{"compound": "Si3CGe2", "space_group": "P3m1", "system": "(11-20) surface, 3.6 Å film", "method": "PBE", "remark": "doubtful: it includes the strain energy of another functional's geometry", "surface energy σ [J/m^2]": 0.49}